Computed values

According to GGA-PBEsol, the (100) face of Rb2Si2Se5 (No. 15) (7.9 Å thick) has an electron affinity χ of 2.33 eV.
According to r²SCAN, the (11-20) face of LaYBi2 (No. 166) (9.1 Å thick) has an ionization potential (IP) of 3.66 eV.
According to r2SCAN+rVV10, the (100) surface of Y2Sc2AlN5 (C2/m) (14.1 Å film) has a surface formation energy of 3.27 J/m^2.
According to GGA-PBEsol, YNi4GaAl2 (No. 166) has a second-order elastic constant C33 of 159.1 GPa, a second-order elastic constant C44 of 60.82 GPa, an isotropic Poisson ratio (VRH) of 0.300, an isotropic aggregate VP of 5.601 km s⁻¹, a S-wave velocity of the polycrystalline material of 2.996 km s⁻¹ and a Debye temperature (elastic) of 412.3 K.
According to GGA-PBEsol, a neutral vacancy on the Cu sublattice (V_Cu) (13-fold site) in TaCu3 (No. 123) (32-atom supercell) has a near-Fermi-level density of states (DOS, window half-width ≈ 0.4 eV) of 0.607 states/eV per atom.
According to GGA-PBEsol, MnCo3Ga2 (P4/mmm) has an average volume per atom of 11.3 A^3/atom.
At the GGA-PBEsol level, ScHf2Mn9 (No. 12) (remark: doubtful: it relaxed to a cell whose proportions differ from the given one's by over 8%) shows a near-Fermi-level density of states (DOS, window half-width ≈ 0.4 eV) of 1.345 states/eV per atom, a spin polarisation near the Fermi level of 7.54 % and a max. atomic spin moment ms of 0.864 Bohr magnetons.
According to GGA-PBEsol, a neutral vacancy on the Co sublattice (V_Co) in Fe5CoPt2 (No. 139) (32-atom supercell) has a mean outward NN displacement Δr around the defect of -0.011 Å and a maximum host-atom displacement of 0.026 Å.
At the r²SCAN level, a neutral Ge vacancy (4-fold site) in SrRhGe3 (I4mm) (25-atom cell, from the pure elements) shows a defect formation enthalpy ΔHf of 1.60 eV.
At the HSE06 level, Al substituting for Zn in Ti4ZnN3 (P63/mmc) (12.5% Al) shows a near-Fermi-level density of states (DOS, window half-width ≈ 0.4 eV) of 0.331 states/eV per atom.
At the GGA-PBEsol level, CaBi2O4 (No. 12) shows a bulk modulus B of 54 GPa.
According to GGA-PBEsol, USiSe (I4/mmm) has a magnetic moment of 0.51 μ_B/atom.
At the HSE12s+SOC level, FeC6Sn2N6 (No. 147) shows a theoretical band gap of 4.89 eV.
At the r2SCAN+rVV10 level, Ge-site W (W_Ge) in scheelite hafnium germanate (substitution level 1/4) shows a ΔE_sub of 1.04 eV.
According to revPBE0, Cs2RbK2CuSb2 (No. 166) has a theoretical maximum bandgap in the neighbourhood of the Fermi energy of 2.424 eV and a theoretical occupied-unoccupied gap of 2.424 eV.
According to GGA-PBEsol, a neutral vacancy on the Ca sublattice (V_Ca) in CaCuSb (No. 194) (24-atom supercell) has a near-Fermi-level density of states (DOS, window half-width ≈ 0.4 eV) of 0.381 states/eV per atom.
According to r²SCAN, Ti2Ru3Ni2Al3 (No. 99) has a near-Fermi-level density of states (DOS, window half-width ≈ 0.4 eV) of 0.359 states/eV per atom.
According to WC, the (100) surface of MgPdGa (I4mm) (4.9 Å film) has a theoretical band gap of 0.00 eV.
At the WC level, a (10-11)-oriented slab of MgAg3Ga3 (≈13-Å-thick layer, indices in the ordered crystal's lattice basis) shows a WF of 4.27 eV.
According to r²SCAN, a neutral vacancy on the Nb sublattice (v_Nb) (14-fold site) in Nb3VRu4 (No. 123) (32-atom supercell) has a near-Fermi-level density of states (DOS, window half-width ≈ 0.4 eV) of 0.789 states/eV per atom.
At the r²SCAN level, Al substituting for Hg in Hg2NiTeO6 (R-3) (1 in 8) (remark: not the ground state; doubtful: the moment doesn't fit the electron count, so bands are partly filled on this k-mesh) shows a total spin magnetic moment of the cell of 7.79 Bohr magnetons and a max. atomic spin moment ms of 1.679 Bohr magnetons.
At the r²SCAN level, BaYCo4P4 (No. 123) shows a bulk modulus B of 118 GPa.
At the r²SCAN level, the (010) face of TaNb2W2Mo (No. 65) (11.4 Å thick) shows a theoretical band gap of 0.00 eV.
According to GGA-PBEsol, the (10-10) surface of V2W (P63/mmc) (12.7 Å film) has a surface formation energy of 3.18 J/m^2.